DFT results

Ag₂S₃Te(010) [Cc, monoclinic], S-terminated, with Ag beneath; DFT-r2SCAN; vertical relaxation of surface sulfur (negative towards the centre of the slab) 0.01 Å
CaO₆W₂(001) [Pmn2₁, orthorhombic], terminated by 2 O, with O beneath; DFT-r2SCAN; mean E_surf 1.51 J m⁻²; mean direction-averaged surface stress (tensile positive) 0.5 N/m